First-principles data

compound; symmetry; case; lab value; theory; remark; result
HfTiNiSi2; I-4m2; -; -; SevenNet-l3i5 (machine-learned potential); without LO-TO splitting; ω_max(Γ) 492 1/cm
wurtzite CdS; P63mc; -; formation enthalpy = -34.5 kcal/mol (α, wurtzite, 298 K); revTPSS; -; ΔHf -0.57 eV/atom
Gd12Co6Sn; Im-3; -; -; PBE+U; -; ΔHf -0.22 eV/atom
L12 Co3Pt; -; P = 10 GPa; -; EAM (force field); without LO-TO splitting; ω_max(Γ) 304 1/cm